Q: What does ωB97X-D3(BJ) give for the formation of Ta(SiHClCH₃)(CH₃)₂Cl₂ from Ta(CH₃)₃Cl₂ and SiHCl via gas-phase insertion?
A: The Ta-C distance (reacting bond in the first reactant) is 2.14 Å, the Ta-C Mayer bond order (reacting bond in the first reactant) is 1.10 and the Hirshfeld charge on the Ta in the first reactant is 0.68 e.